At the r²SCAN with HSE06 band edges level, the ZrZn/4H-SiC(000-1) interface (remark: this method failed its lab check) shows an E_c − E_F at the interface of 1.64 eV and an E_F − E_v at the interface of 1.50 eV.

According to r²SCAN with hybrid band edges, GaN with an a-Si0.8Y0.2O1.38N0.35 overlayer (remark: a learned potential made the glass; this method failed a lab check: barrier for electrons) has a CBO (barrier for electrons) of 3.357 eV.